Simulation summary

formula & case & functional & remark & result \\
\hline
amorphous InGaZnO4 (cooled at 270 K/ps) & Zn atom (bonded to 4 O at 1.92 to 2.14 Å), defect-free, quenched sample 6 & LAK on r²SCAN geometries & such values missed their lab check; a learned potential made the glass & quadrupole coupling C_Q of ⁶⁷Zn 24.0 MHz \\
amorphous mixed oxide of indium, gallium and zinc in the atomic proportions 4:2:3 & Zn atom (bonded to 4 O; 3.99 Å from the defect) at an O vacancy (charge 0; the missing O was bonded to 1 In, 1 Ga and 1 Zn; nearest metals Ga at 1.6 Å, Zn at 1.7 Å, In at 2.3 Å, In at 3.0 Å and Zn at 3.1 Å) & LAK on r²SCAN geometries & such values missed their lab check; a learned potential made the glass & quadrupole coupling C_Q of ⁶⁷Zn 15.9 MHz \\
amorphous In-Zn-O with In:Zn = 1:3 & Zn atom (neighbours O at 1.89, 1.92, 2.05 and 2.32 Å; nearest metal Zn at 2.83 Å; 2.7 Å from the defect) at an O vacancy (charge +2; the missing O was bonded to 1 In and 3 Zn; nearest metals Zn at 1.9 Å, In at 2.6 Å, Zn at 2.7 Å, Zn at 2.7 Å and Zn at 3.1 Å) & DFT (r2SCAN) & such values missed their lab check; a learned potential made the glass; the sign means little, as η is near 1 & quadrupole coupling C_Q of ⁶⁷Zn -29.4 MHz; field-gradient asymmetry η 0.98 \\
amorphous mixed oxide of indium, gallium and zinc in the atomic proportions 1:1:2 & Zn atom (bonded to 4 O at 1.97 to 2.02 Å), non-defective cell, melt-quench realization 5 & DFT (r2SCAN) & such values missed their lab check; a learned potential made the glass & quadrupole coupling C_Q of ⁶⁷Zn -10.6 MHz; field-gradient asymmetry η 0.56 \\
amorphous mixed oxide of indium, gallium and zinc in the atomic proportions 1:3:6 & Zn atom (bonded to 4 O; 3.62 Å from the defect) at interstitial H (charge +1; as a hydroxyl; nearest metals Ga at 2.4 Å, Zn at 2.4 Å, Ga at 2.6 Å, In at 2.9 Å and Ga at 3.1 Å) & DFT (r2SCAN) & such values missed their lab check; a learned potential made the glass & quadrupole coupling C_Q of ⁶⁷Zn 29.2 MHz; field-gradient asymmetry η 0.66 \\
amorphous In-Ga-Zn oxide (In:Ga:Zn = 2:1:2) & Zn atom (bonded to 4 O; 2.92 Å from the defect) at an O vacancy holding one H (charge +1; as H on metal; the missing O was bonded to 1 In, 1 Ga and 2 Zn; nearest metals Zn at 2.0 Å, Zn at 2.0 Å, Ga at 2.2 Å, In at 2.9 Å and Zn at 3.1 Å) & DFT (r2SCAN) & such values missed their lab check; a learned potential made the glass; includes a lasting rearrangement of the glass & quadrupole coupling C_Q of ⁶⁷Zn 10.8 MHz; field-gradient asymmetry η 0.08 \\